Simulation summary

Na$_2$TaNbO$_6$ (space group R3) / DFT-PBE (remark: without LO-TO splitting) / maximum zone-center phonon frequency (no LO-TO splitting): 897 cm-1
Sn$_2$ZnO$_3$ (space group P4/nmm) / rev-vdW-DF2 / volume: 17 Å3/atom
Al2CS (space group R3m), +1% uniaxial strain along [1-100] / DFT-PBE / mean transverse normal strain: -0.220 %
LiAg2SbI6 (space group P4/m) / DFT-PBE / wavenumber of the lowest-lying optical phonon at the Brillouin zone centre (negative if imaginary): -58.48 cm-1